Computed values

the product complex of the gas-phase protolysis TiHBr3 + H2 → TiH2Br2 + HBr, singlet by ωB97X-D3(BJ) → r(Ti–Br) of the scissile bond 2.69 Å, Ti–Br Mayer BO (bond cleaved in the reaction) 0.41, H···H separation for the bond broken by the reaction 2.59 Å, Mayer bond order of the H-H bond cleaved in the reaction 0.00, titanium–hydrogen distance for the bond that the reaction forms 1.66 Å, Mayer bond order of the Ti–H bond formed in the reaction 0.85
intermediate minimum on the potential energy surface for the gas-phase ligand exchange TiBr₄ + Ga(CH₃)₃ → Ti(CH₃)Br₃ + Ga(CH₃)₂Br, spin multiplicity 1, containing both the breaking and the forming bonds by ωB97X-D3(BJ) → r(Ti–Br) of the scissile bond 2.55 Å, Ti–Br Mayer BO (bond cleaved in the reaction) 0.78, r(Ga–C) of the scissile bond 2.07 Å, Ga–C Mayer BO (bond cleaved in the reaction) 0.63, titanium–carbon distance for the bond that the reaction forms 2.43 Å, Mayer bond order of the Ti–C bond formed in the reaction 0.54
the transition state of the gas-phase protolysis TiBr3Cl + HCl → TiBr2Cl2 + HBr, singlet path by ωB97X-D3(BJ) → breaking Ti–Br bond length 2.64 Å, MBO(Ti–Br) for the breaking bond 0.65, breaking H–Cl bond length 1.54 Å, MBO(H–Cl) for the breaking bond 0.46, length of the forming Ti–Cl bond 2.43 Å, Ti–Cl Mayer bond order (forming bond) 0.69